With DFT-r2SCAN, we obtain for Hf3 N2 [P-3m1] (without spin polarization) an enthalpy of formation of -1.54 eV per atom.
With r2SCAN+D4, we obtain for S1 Si2 [Cmcm] an enthalpy of formation of -0.28 eV per atom.
Calculations on Ca1 F8 In2 [C2/m] with optB86b-vdW yield an enthalpy of formation of -2.97 eV per atom.
Calculations on As1 Ge1 W1 [C2/m] with DFT-r2SCAN yield an enthalpy of formation of -0.01 eV per atom.
With DFT-r2SCAN, we obtain for ordered Cd0.75Zn0.25S [I-42m] an enthalpy of formation of -0.85 eV per atom.
Calculations on Ag1 Pd5 Sc2 [Pbam] with DFT-r2SCAN yield an enthalpy of formation of -0.82 eV per atom.
With DFT-r2SCAN, we obtain for Nb2VC3 [C2/m] an enthalpy of formation of -0.56 eV per atom.
With DFT-r2SCAN, we obtain for Nb6Ni16Si7 G phase an enthalpy of formation of -0.62 eV per atom.